Simulation summary

crystal & case & theory & remark & result \\
\hline
gaseous GaH(OtBu) & name: (tert-butoxo)hydridogallium & G0W0@ωB97X-D3(BJ)//ωB97X-D3(BJ) & not checked against measurements & E_B of occupied level 19 (numbered from the HOMO, degenerate levels grouped) 26.1 eV; E_B of occupied level 20 (numbered from the HOMO, degenerate levels grouped) 26.3 eV; E_B of occupied level 21 (numbered from the HOMO, degenerate levels grouped) 30.1 eV \\
gaseous Ru(dmae)2 & name: bis(2-dimethylaminoethoxo)ruthenium & G0W0@ωB97X-D3(BJ)//ωB97X-D3(BJ) & not checked against measurements; a ground state's spin is unsure & E_B of occupied level 19 (numbered from the HOMO, degenerate levels grouped) 13.2 eV; E_B of occupied level 20 (numbered from the HOMO, degenerate levels grouped) 13.3 eV; E_B of occupied level 21 (numbered from the HOMO, degenerate levels grouped) 13.4 eV; E_B of occupied level 22 (numbered from the HOMO, degenerate levels grouped) 13.4 eV; E_B of occupied level 23 (numbered from the HOMO, degenerate levels grouped) 14.1 eV; E_B of occupied level 24 (numbered from the HOMO, degenerate levels grouped) 14.4 eV \\
gaseous Co(MeCp)(C4H6) & name: (butadiene)(methylcyclopentadienyl)cobalt & G0W0@ωB97X-D3(BJ)//ωB97X-D3(BJ) & not checked against measurements & E_B of occupied level 19 (numbered from the HOMO, degenerate levels grouped) 20.2 eV; E_B of occupied level 20 (numbered from the HOMO, degenerate levels grouped) 21.4 eV; E_B of occupied level 21 (numbered from the HOMO, degenerate levels grouped) 22.4 eV; E_B of occupied level 22 (numbered from the HOMO, degenerate levels grouped) 23.9 eV; E_B of occupied level 23 (numbered from the HOMO, degenerate levels grouped) 25.4 eV; E_B of occupied level 24 (numbered from the HOMO, degenerate levels grouped) 27.1 eV \\
gaseous Hf(NMe2)3(OEt) & name: tris(dimethylamido)(ethoxo)hafnium & G0W0@ωB97X-D3(BJ)//ωB97X-D3(BJ) & not checked against measurements & E_B of occupied level 19 (numbered from the HOMO, degenerate levels grouped) 29.6 eV; E_B of occupied level 20 (numbered from the HOMO, degenerate levels grouped) 39.3 eV \\
gaseous Ru(allyl)I & name: (allyl)iodoruthenium & G0W0@ωB97X-D3(BJ)//ωB97X-D3(BJ) & not checked against measurements & E_B of occupied level 19 (numbered from the HOMO, degenerate levels grouped) 15.7 eV; E_B of occupied level 20 (numbered from the HOMO, degenerate levels grouped) 17.3 eV; E_B of occupied level 21 (numbered from the HOMO, degenerate levels grouped) 19.6 eV; E_B of occupied level 22 (numbered from the HOMO, degenerate levels grouped) 19.7 eV; E_B of occupied level 23 (numbered from the HOMO, degenerate levels grouped) 22.7 eV; E_B of occupied level 24 (numbered from the HOMO, degenerate levels grouped) 26.1 eV \\
gaseous SiF3(hmds) & name: (bis(trimethylsilyl)amino)trifluorosilane & G0W0@ωB97X-D3(BJ)//ωB97X-D3(BJ) & - & E_B of occupied level 19 (numbered from the HOMO, degenerate levels grouped) 17.7 eV; E_B of occupied level 20 (numbered from the HOMO, degenerate levels grouped) 17.8 eV; E_B of occupied level 21 (numbered from the HOMO, degenerate levels grouped) 19.7 eV \\
gaseous Ru(EtCp)(CO) & name: carbonyl(ethylcyclopentadienyl)ruthenium & G0W0@ωB97X-D3(BJ)//ωB97X-D3(BJ) & not checked against measurements & E_B of occupied level 19 (numbered from the HOMO, degenerate levels grouped) 17.9 eV; E_B of occupied level 20 (numbered from the HOMO, degenerate levels grouped) 18.0 eV; E_B of occupied level 21 (numbered from the HOMO, degenerate levels grouped) 18.2 eV; E_B of occupied level 22 (numbered from the HOMO, degenerate levels grouped) 20.5 eV; E_B of occupied level 23 (numbered from the HOMO, degenerate levels grouped) 22.5 eV; E_B of occupied level 24 (numbered from the HOMO, degenerate levels grouped) 24.7 eV \\
gaseous FeO(OH)2 & name: dihydroxooxoiron & G0W0@ωB97X-D3(BJ)//ωB97X-D3(BJ) & not checked against measurements & E_B of occupied level 19 (numbered from the HOMO, degenerate levels grouped) 29.3 eV; E_B of occupied level 20 (numbered from the HOMO, degenerate levels grouped) 30.7 eV \\